First-principles data

LiHgPO4 (Pnma) by SevenNet-0 (machine-learned potential) => compression modulus 66 GPa